DFT results

With ωB97M-V//ωB97X-D3(BJ), we obtain for the gas-phase dissociative ionization e⁻ + AsHMe → AsMe + H⁺ + 2 e⁻ (remark: not checked against measurements) a thermodynamic energy threshold E_thr at 0 K of 16.34 eV.
With r²SCAN-D4//ωB97X-D3(BJ), we obtain for the electron-induced heterolysis Al(CF3)Cl2 → AlCl2⁺ + CF3⁻ in the gas phase (remark: not checked against measurements) a thermodynamic energy threshold E_thr at 0 K of 9.43 eV.